{"compound": "MgZn₂O₃", "space_group": "Cmc2₁", "system": "-1.5% biaxial strain in the (001) plane", "method": "DFT (PBE)", "energy relative to the unstrained cell [meV/atom]": 3.791, "mean in-plane stress, positive in tension [GPa]": -3.188}